r2SCAN+rVV10 predicts that two-layer pseudowollastonite (CaSiO3) (C2/c) has a ΔHf of -3.30 eV/atom. Measurements on it find a formation enthalpy of -377.4 kcal/mol (α (pseudowollastonite), 298 K).
DFT (r2SCAN) gives Li2CdSiSe4 (I-42m) an atomic volume of 23.9 Å^3/atom.
r2SCAN+rVV10 predicts that graphite monofluoride (CF) has a compression modulus of 90 GPa.
DFT (r2SCAN) predicts that LiMg2IrAg2 (P-3m1) has a total magnetic moment per atom of 0.00 μB/atom.